With r2SCAN meta-GGA, we obtain for the Mo-terminated A15 Mo3Al(001) / 7 atomic planes of N-terminated rock-salt TiN(111) / Mo-terminated A15 Mo3Al(001) junction (listed bottom to top, 3:10:3 surface-cell match, strain ≤ 3.1%, close-packed rows parallel) (remark: an idealized interface; a lower structure may exist) a sum of net atomic Bader charges in the bottom Mo3Al per unit area of 8.9 e/nm², a net Bader charge of the TiN normalised by interface area of -17.8 e/nm² and a net Bader charge per unit area of the upper Mo3Al of 8.9 e/nm².